* amorphous HfO2 with 6.7 OH per nm², reaction O-[C3H9Si]* + GaMe3 → O-GaMe2* + [C3H9Si]Me (GaMe3 = trimethylgallium) at a full inhibitor layer of (dimethylamino)trimethylsilane (bound by SiMe3(NMe2) + H* → SiC3H9* + C2H7N; 2.5 per nm²), 1.19 nm² cell, gas at 10 Pa: transition-state theory on r2SCAN+rVV10 (remark: not checked against measurements; one patch of a glass that a learned potential made; with estimated vibrations) log10 of the site-normalized net reaction rate in s⁻¹ at 150 °C, with competing channels neglected -23.9, log10 of the site-normalized net reaction rate in s⁻¹ at 250 °C, with competing channels neglected -19.9, log10 of the site-normalized net reaction rate in s⁻¹ at 350 °C, with competing channels neglected -17.3
* bare TiN(100) slab, reaction [C2H6N]* + Ru(cymene)(chd) → [C2H6N]Ru(cymene)* + chd (Ru(cymene)(chd) = (1,3-cyclohexadiene)(p-cymene)ruthenium) at a full inhibitor layer of bis(dimethylamino)dimethylsilane (bound by SiMe2(NMe2)2 → SiC4H12N* + C2H6N*; 1.1 per nm²), supercell area of 1.78 nm²: r2SCAN+rVV10 (remark: not checked against measurements; a spectator ligand has slipped on or left its metal) ΔE$_{rxn}$ (separated reactants → separated products) 1.14 eV